DFT results

Compound; Space group; Functional; Result
AgSe2; Pa-3; r2SCAN; "main component V_zz of the EFG tensor at Ag 0.87 ×10²¹ V/m²; EFG asymmetry parameter η at the Ag site 0.00; main component V_zz of the EFG tensor at Se 38.4 ×10²¹ V/m²; EFG asymmetry parameter η at the Se site 0.00"
TiBi4; P4/mcc; r²SCAN+rVV10; "main component V_zz of the EFG tensor at Ti -4.74 ×10²¹ V/m²; EFG asymmetry parameter η at the Ti site 0.00; absolute value of the nuclear quadrupole coupling constant of titanium 28.3 MHz; highest pure quadrupole resonance frequency of titanium 6.06 MHz; main component V_zz of the EFG tensor at Bi -72.0 ×10²¹ V/m²; EFG asymmetry parameter η at the Bi site 0.45"
BaCaSn4; F-43m; r2SCAN; "main component V_zz of the EFG tensor at Ba 0.00 ×10²¹ V/m²; main component V_zz of the EFG tensor at Ca 0.00 ×10²¹ V/m²; main component V_zz of the EFG tensor at Sn 10.1 ×10²¹ V/m²; EFG asymmetry parameter η at the Sn site 0.00"
VNi6Pt; P-6m2; r2SCAN; "main component V_zz of the EFG tensor at V -1.27 ×10²¹ V/m²; EFG asymmetry parameter η at the V site 0.00; absolute value of the nuclear quadrupole coupling constant of vanadium 1.59 MHz; highest pure quadrupole resonance frequency of vanadium 0.341 MHz"
CaRuBO5; C2/c; r2SCAN; "main component V_zz of the EFG tensor at Ca 6.24 ×10²¹ V/m²; EFG asymmetry parameter η at the Ca site 0.49; absolute value of the nuclear quadrupole coupling constant of calcium 6.16 MHz; highest pure quadrupole resonance frequency of calcium 1.29 MHz; main component V_zz of the EFG tensor at Ru -9.31 ×10²¹ V/m²; EFG asymmetry parameter η at the Ru site 0.29"
CrFe3B2; Fmm2; r2SCAN; "main component V_zz of the EFG tensor at Cr -3.56 ×10²¹ V/m²; EFG asymmetry parameter η at the Cr site 0.44; absolute value of the nuclear quadrupole coupling constant of chromium 12.9 MHz; highest pure quadrupole resonance frequency of chromium 6.66 MHz; main component V_zz of the EFG tensor at B 1.08 ×10²¹ V/m²; EFG asymmetry parameter η at the B site 0.41"
Zr6CrBi2; P-62m; r2SCAN; "main component V_zz of the EFG tensor at Cr 3.80 ×10²¹ V/m²; EFG asymmetry parameter η at the Cr site 0.00; absolute value of the nuclear quadrupole coupling constant of chromium 13.8 MHz; highest pure quadrupole resonance frequency of chromium 6.90 MHz; main component V_zz of the EFG tensor at Bi 4.91 ×10²¹ V/m²; EFG asymmetry parameter η at the Bi site 0.00"
RhGa2Ge; Cmcm; r2SCAN; "main component V_zz of the EFG tensor at Ge 19.5 ×10²¹ V/m²; EFG asymmetry parameter η at the Ge site 0.66; absolute value of the nuclear quadrupole coupling constant of germanium 92.3 MHz; highest pure quadrupole resonance frequency of germanium 14.8 MHz"
MgNi4Au; F-43m; r2SCAN; "main component V_zz of the EFG tensor at Mg 0.00 ×10²¹ V/m²; main component V_zz of the EFG tensor at Ni 1.13 ×10²¹ V/m²; EFG asymmetry parameter η at the Ni site 0.00; absolute value of the nuclear quadrupole coupling constant of nickel 4.43 MHz; highest pure quadrupole resonance frequency of nickel 2.22 MHz; main component V_zz of the EFG tensor at Au 0.00 ×10²¹ V/m²"
CdC10N2H8Br2; Cmmm; r²SCAN+rVV10; "main component V_zz of the EFG tensor at N -6.93 ×10²¹ V/m²; EFG asymmetry parameter η at the N site 0.23; absolute value of the nuclear quadrupole coupling constant of nitrogen 3.42 MHz; highest pure quadrupole resonance frequency of nitrogen 2.77 MHz; main component V_zz of the EFG tensor at Cd -9.04 ×10²¹ V/m²; EFG asymmetry parameter η at the Cd site 0.17"
TlCaF5; C2/c; r2SCAN; "main component V_zz of the EFG tensor at Tl -24.0 ×10²¹ V/m²; EFG asymmetry parameter η at the Tl site 0.63; main component V_zz of the EFG tensor at Ca 3.44 ×10²¹ V/m²; EFG asymmetry parameter η at the Ca site 0.97; absolute value of the nuclear quadrupole coupling constant of calcium 3.39 MHz; highest pure quadrupole resonance frequency of calcium 0.654 MHz"
Y2CuSi; P21/m; r2SCAN; "main component V_zz of the EFG tensor at Cu 8.55 ×10²¹ V/m²; EFG asymmetry parameter η at the Cu site 0.08; absolute value of the nuclear quadrupole coupling constant of copper 45.5 MHz; highest pure quadrupole resonance frequency of copper 22.8 MHz; main component V_zz of the EFG tensor at Si -0.25 ×10²¹ V/m²; EFG asymmetry parameter η at the Si site 0.67"
Ca3La4Co2; C2/m; r2SCAN; "main component V_zz of the EFG tensor at Co -10.2 ×10²¹ V/m²; EFG asymmetry parameter η at the Co site 0.30; absolute value of the nuclear quadrupole coupling constant of cobalt 103 MHz; highest pure quadrupole resonance frequency of cobalt 21.9 MHz"
Ba3AcMn2O8; Amm2; r²SCAN+U; "main component V_zz of the EFG tensor at Ac -10.9 ×10²¹ V/m²; EFG asymmetry parameter η at the Ac site 0.19"
CrWO4; Cmmm; r²SCAN+U; "main component V_zz of the EFG tensor at Cr -2.86 ×10²¹ V/m²; EFG asymmetry parameter η at the Cr site 0.73; absolute value of the nuclear quadrupole coupling constant of chromium 10.4 MHz; highest pure quadrupole resonance frequency of chromium 5.64 MHz; main component V_zz of the EFG tensor at W 9.94 ×10²¹ V/m²; EFG asymmetry parameter η at the W site 0.71"
tin ditelluride (SnTe2); Pbca; r²SCAN+rVV10; "main component V_zz of the EFG tensor at Sn 0.34 ×10²¹ V/m²; EFG asymmetry parameter η at the Sn site 0.40; main component V_zz of the EFG tensor at Te 59.9 ×10²¹ V/m²; EFG asymmetry parameter η at the Te site 0.02"